DFT results

* ordered ZnGe0.5Si0.5P2 [I-4]: r²SCAN (remark: signs depend on the cell's orientation) nonlinear optical coefficient d14 67.1 pm/V, nonlinear optical coefficient d31 -7.13 pm/V
* AgZn3InS5 [P1]: r²SCAN (remark: signs depend on the cell's orientation) nonlinear optical coefficient d11 13.9 pm/V, nonlinear optical coefficient d13 -5.70 pm/V, nonlinear optical coefficient d12 -4.68 pm/V, nonlinear optical coefficient d32 1.71 pm/V, nonlinear optical coefficient d31 1.67 pm/V, nonlinear optical coefficient d33 -0.57 pm/V
* GaTa(PO4)2(SO4) [Cc]: r²SCAN (remark: signs depend on the cell's orientation) nonlinear optical coefficient d33 -2.00 pm/V, nonlinear optical coefficient d31 1.26 pm/V, nonlinear optical coefficient d12 -1.25 pm/V, nonlinear optical coefficient d11 1.07 pm/V, nonlinear optical coefficient d32 0.86 pm/V, nonlinear optical coefficient d13 -0.74 pm/V
* Ag2MgSiS4 [I-4]: r²SCAN (remark: signs depend on the cell's orientation) nonlinear optical coefficient d14 3.92 pm/V, nonlinear optical coefficient d31 -2.27 pm/V